Simulation summary

We ran r2SCAN meta-GGA on a Zn atom (neighbours O at 1.91, 1.97, 1.99 and 2.04 Å; nearest metal Zn at 3.06 Å; 2.42 Å from the defect) at interstitial H (charge +1; as a hydroxyl; nearest metals Ga at 2.3 Å, Zn at 2.4 Å, Ga at 2.7 Å, Zn at 2.9 Å and Ga at 3.6 Å) in amorphous In-Ga-Zn oxide (In:Ga:Zn = 1:1:2) (remark: not checked against measurements; a learned potential made the glass; without the cell's charged background, about 0.2 eV higher per unit of positive charge; with the core hole its sign may differ) and found that its Zn 1s XPS binding energy shift (initial-state approximation) referenced to the mean of all Zn sites in the defect-free film is -0.34 eV and its initial-state Zn 1s core-level binding energy shift relative to the same atom in the defect-free structure is -0.82 eV.
When a Zn atom (bonded to 4 O; to 5 O without the defect; 2.29 Å from the defect) at an O vacancy (charge 0; the missing O was bonded to 2 In and 2 Zn; nearest metals In at 1.5 Å, Zn at 2.3 Å, In at 2.3 Å, Zn at 3.3 Å and Ga at 3.4 Å) in a-InGaZnO₄ at a low density of 5.24 g/cm³ is calculated with r2SCAN meta-GGA (remark: not checked against measurements; a learned potential made the glass; with the core hole its sign may differ), the Zn 1s XPS binding energy shift (initial-state approximation) referenced to the mean of all Zn sites in the defect-free film is 0.61 eV and the initial-state Zn 1s core-level binding energy shift relative to the same atom in the defect-free structure is 0.57 eV.
We ran r2SCAN meta-GGA on a Zn atom (bonded to 3 O; to 4 O without the defect; 2.61 Å from the defect) at an O vacancy holding one H (charge -1; as H on metal; the missing O was bonded to 1 Ga and 3 Zn; nearest metals Ga at 1.8 Å, Zn at 1.9 Å, Zn at 2.2 Å, Zn at 2.6 Å and Zn at 3.3 Å) in amorphous InGaZnO_x (In/Ga/Zn molar ratio 1/3/6) (remark: not checked against measurements; a learned potential made the glass; metals trap two of the electrons, and in HSE06 such forms are almost never as stable as charge +1; without the cell's charged background, about 0.2 eV higher per unit of positive charge; with the core hole its sign may differ) and found that its Zn 1s XPS binding energy shift (initial-state approximation) referenced to the mean of all Zn sites in the defect-free film is 0.84 eV and its initial-state Zn 1s core-level binding energy shift relative to the same atom in the defect-free structure is 0.81 eV.
We ran r2SCAN meta-GGA on a Zn atom (bonded to 4 O; to 5 O without the defect; 2.58 Å from the defect) at an O vacancy (charge 0; the missing O was bonded to 1 In and 3 Zn; nearest metals In at 1.5 Å, Zn at 1.8 Å, Zn at 1.9 Å, Zn at 2.6 Å and Zn at 3.0 Å) in amorphous InGaZnO_x (In/Ga/Zn molar ratio 5/1/6) (remark: not checked against measurements; a learned potential made the glass; with the core hole its sign may differ) and found that its Zn 1s XPS binding energy shift (initial-state approximation) referenced to the mean of all Zn sites in the defect-free film is 0.47 eV and its initial-state Zn 1s core-level binding energy shift relative to the same atom in the defect-free structure is 0.25 eV.
When a Zn atom (neighbours O at 1.87, 1.92, 2.02 and 2.05 Å; nearest metal In at 2.92 Å) in amorphous InGaZnO_x (In/Ga/Zn molar ratio 3/1/2) (defect-free quenched configuration #6) is calculated with r2SCAN meta-GGA (remark: not checked against measurements; a learned potential made the glass), the Zn 1s XPS binding energy shift (initial-state approximation) referenced to the mean of all Zn sites in the defect-free film is 0.35 eV.
We ran r2SCAN meta-GGA on a Zn atom (bonded to 4 O and 1 H; to 5 O without the defect; 1.95 Å from the defect) at an O vacancy holding one H (charge +1; as H on metal; the missing O was bonded to 1 In, 1 Ga and 1 Zn; nearest metals In at 1.8 Å, Zn at 2.5 Å, Ga at 2.6 Å, In at 3.2 Å and Zn at 3.4 Å) in amorphous InGaZnO_x (In/Ga/Zn molar ratio 1/1/4) (remark: not checked against measurements; a learned potential made the glass; without the cell's charged background, about 0.2 eV higher per unit of positive charge; with the core hole its sign may differ) and found that its Zn 1s XPS binding energy shift (initial-state approximation) referenced to the mean of all Zn sites in the defect-free film is 0.37 eV and its initial-state Zn 1s core-level binding energy shift relative to the same atom in the defect-free structure is 0.47 eV.
We ran r2SCAN meta-GGA on a Zn atom (bonded to 5 O; to 4 O without the defect; 2.64 Å from the defect) at interstitial H (charge +1; as a hydroxyl; nearest metals Zn at 2.5 Å, In at 2.6 Å, In at 2.6 Å, Zn at 2.6 Å and Zn at 2.9 Å) in a-In-Zn-O (cation ratio In:Zn = 1:1) (remark: not checked against measurements; a learned potential made the glass; includes a lasting rearrangement of the glass; without the cell's charged background, about 0.2 eV higher per unit of positive charge; with the core hole its sign may differ) and found that its Zn 1s XPS binding energy shift (initial-state approximation) referenced to the mean of all Zn sites in the defect-free film is 0.13 eV and its initial-state Zn 1s core-level binding energy shift relative to the same atom in the defect-free structure is 0.07 eV.
We ran r2SCAN meta-GGA on a Zn atom (with a share of the trapped electrons; neighbours O at 1.90 and 2.08 Å; nearest metal Zn at 2.73 Å; 2.59 Å from the defect) at an O vacancy holding one H (charge -1; as H on metal; the missing O was bonded to 4 Zn; nearest metals Zn at 1.8 Å, Zn at 1.9 Å, Zn at 2.4 Å, Zn at 2.6 Å and Zn at 3.2 Å) in a-In-Zn-O (cation ratio In:Zn = 1:5) (remark: not checked against measurements; a learned potential made the glass; it may ionize in a larger cell; metals trap two of the electrons, and in HSE06 such forms are almost never as stable as charge +1; without the cell's charged background, about 0.2 eV higher per unit of positive charge; with the core hole its sign may differ) and found that its Zn 1s XPS binding energy shift (initial-state approximation) referenced to the mean of all Zn sites in the defect-free film is 1.05 eV and its initial-state Zn 1s core-level binding energy shift relative to the same atom in the defect-free structure is 0.80 eV.
When a Zn atom (bonded to 4 O; 3.86 Å from the defect) at an O vacancy (charge 0; the missing O was bonded to 2 In and 1 Zn; nearest metals Zn at 1.6 Å, In at 1.9 Å, In at 2.3 Å, Zn at 2.7 Å and Zn at 3.1 Å) in a-In-Zn-O (cation ratio In:Zn = 1:3) is calculated with r2SCAN meta-GGA (remark: not checked against measurements; a learned potential made the glass; it may ionize in a larger cell; with the core hole its sign may differ), the Zn 1s XPS binding energy shift (initial-state approximation) referenced to the mean of all Zn sites in the defect-free film is 0.47 eV and the initial-state Zn 1s core-level binding energy shift relative to the same atom in the defect-free structure is 0.01 eV.
We ran r2SCAN meta-GGA on a Zn atom (bonded to 4 O; 3.85 Å from the defect) at an O vacancy (charge +2; the missing O was bonded to 3 In and 1 Zn; nearest metals In at 2.1 Å, Zn at 2.1 Å, In at 2.3 Å, In at 2.7 Å and In at 3.3 Å) in amorphous In-Ga-Zn oxide (In:Ga:Zn = 2:1:2) (remark: not checked against measurements; a learned potential made the glass; without the cell's charged background, about 0.2 eV higher per unit of positive charge; with the core hole its sign may differ) and found that its Zn 1s XPS binding energy shift (initial-state approximation) referenced to the mean of all Zn sites in the defect-free film is 0.17 eV and its initial-state Zn 1s core-level binding energy shift relative to the same atom in the defect-free structure is 0.25 eV.
When a Zn atom (bonded to 4 O; 3.94 Å from the defect) at interstitial H (charge -1; as a hydroxyl; nearest metals Zn at 2.3 Å, In at 2.5 Å, Ga at 2.6 Å, In at 2.8 Å and In at 3.4 Å) in amorphous InGaZnO_x (In/Ga/Zn molar ratio 3/2/1) is calculated with r2SCAN meta-GGA (remark: not checked against measurements; a learned potential made the glass; it may ionize in a larger cell; metals trap two of the electrons, and in HSE06 such forms are almost never as stable as charge +1; without the cell's charged background, about 0.2 eV higher per unit of positive charge; with the core hole its sign may differ), the Zn 1s XPS binding energy shift (initial-state approximation) referenced to the mean of all Zn sites in the defect-free film is 0.33 eV and the initial-state Zn 1s core-level binding energy shift relative to the same atom in the defect-free structure is 0.05 eV.
When a Zn atom (bonded to 4 O; 2.57 Å from the defect) at interstitial H (charge -1; as H on metal; nearest metals Zn at 1.6 Å, Zn at 1.6 Å, Zn at 2.6 Å, Zn at 2.8 Å and Zn at 3.5 Å) in a-Ga-Zn-O (cation ratio Ga:Zn = 1:2) is calculated with r2SCAN meta-GGA (remark: not checked against measurements; a learned potential made the glass; usually not the lowest form at this charge; includes a lasting rearrangement of the glass; without the cell's charged background, about 0.2 eV higher per unit of positive charge; with the core hole its sign may differ), the Zn 1s XPS binding energy shift (initial-state approximation) referenced to the mean of all Zn sites in the defect-free film is 0.18 eV and the initial-state Zn 1s core-level binding energy shift relative to the same atom in the defect-free structure is -0.15 eV.